First-principles data

rutile tin dioxide, Cr incorporated on the Sn sublattice, charge -1, spin 3/2, about D2h symmetry, nucleus: Sn with 6 O at 2.03 to 2.09 Å, 3.68 Å from the atom with the most spin, mean of 4 alike by HSE06 (remark: the isotropic part lacks core polarization) -> isotropic ¹¹⁹Sn hyperfine coupling a -23.7 MHz, axial ¹¹⁹Sn hyperfine coupling b (A∥ = a + 2b) -0.93 MHz